First-principles data

* InGaZnO₄ in the amorphous phase, O atom (neighbours Ga at 1.86 Å (which has 4 O), Zn at 1.95 Å (4 O), In at 2.13 Å (6 O); 1.99 Å from the defect) at an O vacancy (charge +2; the missing O was bonded to 2 Ga and 1 Zn; nearest metals Ga at 2.1 Å, Zn at 2.2 Å, Ga at 2.6 Å, Zn at 3.0 Å and In at 3.2 Å): HSE06 on r²SCAN geometries (remark: such values missed their lab check; a learned potential made the glass) quadrupole coupling C_Q of ¹⁷O 6.35 MHz, field-gradient asymmetry η 0.21